[HSE03] Mo5Pt3 (Cmmm, no. 65): theoretical VBM–CBM gap = 0.00 eV
[HSE] Pb4Cd2Se5Te (P-3m1, no. 164), +1.5% biaxial strain in the (0001) plane: theoretical VBM–CBM gap = 0.85 eV
[HSE] Sc4HfNbCo6 (I4/mmm, no. 139): theoretical VBM–CBM gap = 0.00 eV
[HSE] 10H-ZnS (P63mc): theoretical VBM–CBM gap = 3.40 eV [measured: ZnS (phase not stated): band gap 3.68 eV (300 K, direct)]
[HSE] InAl5As6 (R3, no. 146): theoretical VBM–CBM gap = 2.27 eV
[LDA (VWN)] MgPb2SnS4 (P2/m), -1.2% uniaxial strain along [100]: theoretical VBM–CBM gap = 0.00 eV
[M06-SX] Mg2LaAs2 (P-3m1, no. 164): theoretical VBM–CBM gap = 0.00 eV
[DD-r2SCANH] TiPtSi (F-43m, no. 216), at 8 GPa: theoretical VBM–CBM gap = 1.44 eV
[evGW0@PBEsol] Li2TlAsBr6 (R-3, no. 148): theoretical VBM–CBM gap = 3.86 eV
[r2SCAN+rVV10] ZrWCoSi2 (I-4m2, no. 119), +3% biaxial strain in the (110) plane: theoretical VBM–CBM gap = 0.00 eV
[HSE] TiMoIr3Co3 (P-4m2, no. 115): theoretical VBM–CBM gap = 0.00 eV
[HSE] Nb (Fddd, no. 70), -0.75% biaxial strain in the (010) plane: theoretical VBM–CBM gap = 0.00 eV [measured: unstrained Nb (Im-3m): band gap 0 eV (a metal, no gap)]
[r2SCAN+D3(BJ)] PMCA Cu2ZnSnS4, -3.6% biaxial strain in the (001) plane, other dimensions held: theoretical VBM–CBM gap = 0.36 eV
[HSE] Nb4Mo3Ru (Pmmm): theoretical VBM–CBM gap = 0.00 eV
[PBE0] Cd2In3AlO8 (R-3m, no. 166): theoretical VBM–CBM gap = 3.42 eV
[HSE] Sr2ZrAlO6 (Fm-3m, no. 225), on the lattice of Sr2TiAlO6: theoretical VBM–CBM gap = 0.00 eV